individual platinum adatom on the surface of monolayer 1T-PtSe₂
functional: r2SCAN+rVV10
remark: this method missed its lab check on metal adatoms
adatom adsorption energy E_ads (gas-phase atom as zero, negative if bound): -3.126 eV

InSb (F-43m) with Si on 3.12% of the Sb sites (4.5×10²⁰ cm⁻³), periodic array of neutral dopants, at the undoped r2SCAN+rVV10 lattice, no spin-orbit coupling
functional: r2SCAN
remark: the same calculation in HSE06 missed its lab check
computed hole-induced band gap change in the pristine host (jellium model, equal carrier density): 0.004 eV
absorption-edge upshift ΔE (undoped host + jellium, same hole concentration p): 0.407 eV
hole effective mass from the plasma frequency (undoped host in jellium, same p): 0.377 m0
bare plasma frequency ωp of the pristine host at equal hole density in a uniform neutralising background: 1.28 eV

Al2Sc (space group Fd-3m), randomly placed Al vacancies, 5.9 per 100 lattice sites, or 9% of the Al sites
functional: PBEsol
shortest Sc–Sc distance: 3.06 Å
minimum interatomic distance r_min for Sc-Al pairs: 2.96 Å
shortest Al–Al distance: 2.55 Å

4H-SiC (space group P6₃mc), defect pair of Al at the Si position and Al at the Si position (Al_Si–Al_Si), Si(h)–Si(h) pair, M = 1 μB (q = -1), M = 0 μB (q = -2)
functional: HISS
remark: the pair isn't bound at some charges; such values missed their lab check
E(q = -1, Req of q = -2) − E(q = -1, Req of q = -1): 0.40 eV
Huang–Rhys factor S for relaxation in charge state -1 from the geometry of charge state -2: 6.0
effective phonon energy ħΩ in charge state -1, along the -1/-2 configuration coordinate: 59 meV
E(q = -2, Req of q = -1) − E(q = -2, Req of q = -2): 0.51 eV
Huang–Rhys factor S for relaxation in charge state -2 from the geometry of charge state -1: 7.0
effective phonon energy ħΩ in charge state -2, along the -1/-2 configuration coordinate: 67 meV

cubic SrTiO₃ (Pm-3m) doped with Nb on 12.5% of the Ti sites (2.1×10²¹ cm⁻³), non-SOC calculation, ordered array of neutral impurities, host at its undoped r2SCAN lattice constants
functional: LAK on r2SCAN geometries
remark: not checked against measurements; forms that distort the whole host were lower
doping-induced shift of the lowest sublevel of the split valence band edge: -0.306 eV
share of the valence-band-edge spectral weight in the lowest split level: 26 %
shift of the second-lowest VBM sublevel (doped − undoped): -0.116 eV
spectral weight (SW) of the second lowest of the levels split from the top of the valence band: 73 %

Rh(CH₂CHCH₂)₃ on Rh(111) with 3.8 preadsorbed N atoms per nm², 1.57 nm² surface supercell
functional: rev-vdW-DF2
remark: this method missed its lab check on clean surfaces
chemisorption or physisorption energy (negative if bound): -1.46 eV

In-Ga-Zn oxide (amorphous, 1:1:4 metal atomic ratio), In atom (bonded to 5 O at 2.09 to 2.21 Å), pristine, quenched model 5
functional: r2SCAN with semicore states
remark: such values missed their lab check, which had only other elements; a learned potential made the glass
¹¹⁵In quadrupole coupling C_Q (eQV_zz/h): 278 MHz

polar Pca2₁ HfO₂ containing Sc on 6.25% of cation sites together with compensating O-site vacancies on 1.56% of O sites, +1% biaxial strain relative to the polar phase's (111) plane, lowest-energy orientation for this phase, one Hf₃₀Sc₂O₆₃ SQS cell
functional: r2SCAN
remark: not checked against measurements
shortest edge length of the pseudo-cubic unit cell: 5.046 Å
intermediate pseudocubic lattice parameter: 5.093 Å
longest pseudocubic lattice parameter: 5.261 Å

gaseous Zr(CH3)3F
functional: ωB97X-D3(BJ)
permanent electric dipole moment (μ): 1.35 D

SiO2 on GaN(1-100), N atom (bonded to 1 Si at 1.78 Å and 3 Ga at 1.88 to 1.96 Å; 1.9 Å from the defect's centre; 0.9 Å into the GaN from the interface) at a Ga dangling bond (backed by three N) (charge +1; 1.0 Å into the GaN from the interface) in a stack
functional: HSE06 ΔSCF
remark: atoms' shifts narrowly missed their lab check; one small model of the interface
XPS binding-energy shift of N 1s from the same atom's defect-free value: 1.09 eV

interstitial In atom in the vicinity of the a-HfO₂/a-InGaZn₄O₇ interface, 1.6 Å into the amorphous InGaZn4O7 from interface 1, bonded to 5 O at charge +3
functional: HISS
remark: one site in one model; shallow levels aren't counted; includes a wider rearrangement of the stack
most stable charge state over the full EF range of the a-InGaZn₄O₇ bandgap: 3 e

atomic O on the ferromagnetic Ni(111) surface, the most weakly bound atom of an adsorbed layer of 4.2 O atoms/nm² (2 per cell), with the others left on the surface, most stable site
functional: rev-vdW-DF2
largest O-induced displacement of a host atom (all O atoms in the cell combined): 0.08 Å
energy needed to deform the host lattice to accommodate all O atoms in the cell: 0.12 eV